DFT results

IrSi [Pnma], Ta_Si center | r²SCAN (remark: not checked against measurements) | solution energy (against bulk Ta and bulk Si) 1.19 eV
an extra Co atom in amorphous GeSe, charge -1, Fermi level at mid-gap, mean over cells' lowest sites | DD-PBE0 on r2SCAN geometries (remark: not checked against measurements; a learned potential made the glass; an electronic state is unsure) | solution energy (against a free Co atom) -4.20 eV